DFT results

We ran r2SCAN on the prismatic stacking fault (PSF) on the (11-20) plane of BN (P63mc) (displacement vector 1/2[1-101], one fault every 31 Å) (remark: not checked against measurements) and found that its computed band-gap shrinkage is 0.342 eV, its valence-band offset relative to the perfect crystal (positive when the edge is higher) is 0.043 eV and its conduction-band-edge shift with respect to the defect-free crystal, ΔE_CBM is -0.300 eV.
When an In atom (bonded to 5 O at 2.03 to 2.24 Å) in a-In–Ga–Zn–O with cation ratio In:Ga:Zn = 5:1:3 (defect-free quenched configuration #3) is calculated with LAK on r²SCAN geometries (remark: such values missed their lab check, which had only other elements; a learned potential made the glass), the C_Q(¹¹⁵In) is -158 MHz.
We ran HSE06 on Si substituting for N (Si(N)) in wurtzite GaN (P63mc) (total spin moment of 1 μB in the +2 charge state and 2 μB in the +1 charge state, with a metastable structure in the +2 charge state) (remark: one charge is never the lowest (negative U); the same atoms are lower as another defect; the carrier changes its orbital on the way; from an extrapolated curve; such barriers missed their lab check, and real ones can be far lower) and found that its hole capture barrier E_b (classical, CCD, initial charge state q = +1) is 0.00 eV.
When the elementary step C2H2* → CHC* + H* on NiAl(110) (Al/Ni termination, I precoverage 3.2 nm⁻²) (slab cell with a surface area of 0.94 nm²) is calculated with harmonic transition-state theory on rev-vdW-DF2 (remark: this method missed its lab check on clean surfaces' barriers; the barrier may be too high, as the path starts above the reactants' lowest state; any barrier to entering the layer is left out), the decadic logarithm of the reactive sticking coefficient at 300 °C in the absence of blocking by the layer is 0.0.
When Sb substituting for Al (Sb(Al)) in α-Al2O3 (R-3c) (charge state +2) is calculated with HSE06, the on-site IFC of Sb (softest axis) is 44.7 eV/Å², the intermediate principal on-site spring constant k_mid of antimony is 50.0 eV/Å² and the Sb self-force constant along the stiffest principal axis is 50.0 eV/Å².
When B19 MoRh (Pmma) ((110) top surface, current along [001], single crystal with fully diffuse surfaces) is calculated with PBEsol + a Boltzmann size-effect model (remark: not checked against measurements; its bulk resistivity comes from a calculation that missed its lab check; the lattice has imaginary phonons at 295 K in one or more functionals), the resistivity at 295 K for a film thickness of 5 nm is 18.5 μΩ cm, the resistivity at 295 K for a film thickness of 10 nm is 14.7 μΩ cm and the resistivity at 295 K for a film thickness of 20 nm is 12.8 μΩ cm.
When the (101) surface of Al3Ti (I4/mmm) (outer planes as cut: Ti/Al/Al/Al at depths of 0.0/0.9/1.8/2.6 Å, axes: 3.8 × 3.8 × 8.6 Å) is calculated with rev-vdW-DF2 (remark: not checked against measurements), the surface formation energy (at mid-range chemical potentials) is 2.8 J/m^2, the surface formation energy (Al-poor limit) is 2.6 J/m^2 and the surface formation energy (Al-rich limit) is 3.0 J/m^2.
When gaseous IrCl(CO)⁻ (anion of: carbonylchloroiridium) is calculated with ωB97M-V//ωB97X-D3(BJ), the GS spin multiplicity is 2.